First-principles data

Ca2MgAg3Al4 (P-4m2), neutral Al-on-Ag antisite (5-fold site), supercell size: 30 atoms | mBEEF | density of states within about 0.4 eV of the Fermi level 0.437 states/eV per atom
Ta4NbMo3 (Pmmm), neutral O interstitial, supercell size: 32 atoms | TM | density of states within about 0.4 eV of the Fermi level 0.795 states/eV per atom
RhCo2NiAl4 (R-3m), Pb-on-Al substitution (8-fold site), dopant: Pb, 3.57% | vdW-DF2 | density of states within about 0.4 eV of the Fermi level 0.495 states/eV per atom | spin polarisation near the Fermi level 0.65 % | net spin moment of the cell 9.855 μB | largest spin moment on one atom 0.580 μB
ZrNbMoIr (F-43m) | optB88-vdW | density of states within about 0.4 eV of the Fermi level 0.520 states/eV per atom